Calculations on an Al4CuRh(100) slab (space group I422, no. 97) (9.1 Å thick layer) with GGA-PBE yield an electron work function of 4.28 eV. Calculations on an Al4P2AsSb(11-20) slab (space group R3m, no. 160) (10.1 Å thick layer) with HSE06 hybrid DFT yield an EA of 4.31 eV. With MACE-MPA-0+D3(BJ) (machine-learned potential), we obtain for Si2GeN4 (space group P21/m, no. 11) a formation enthalpy of -0.92 eV/atom. With r2SCAN meta-GGA, we obtain for a SnSiO4(100) slab (space group C2, no. 5) (9.9 Å thick layer) (remark: doubtful: it includes the strain energy of another functional's geometry) a surface formation energy of 1.53 J m⁻².